DFT results

Within r²SCAN+U+rVV10, NiO2 (space group P-3m1) is found to have an exfoliation energy of 22.2 meV/Å², an exfoliation energy of 49 meV/atom, a layer ionisation energy of 9.14 eV and a layer electron affinity of 6.96 eV.